Calculated properties

BeGaAlSe4 (space group I-4), ε_biax = +0.8% in the (001) plane
functional: DFT-PBEsol
lowest optical phonon at the zone centre (negative if imaginary): 90.94 cm⁻¹

TaCu3 (space group Pm-3m), lattice parameters set to TaCo3 values
functional: HSE12
lowest optical phonon at the zone centre (negative if imaginary): 130.3 cm⁻¹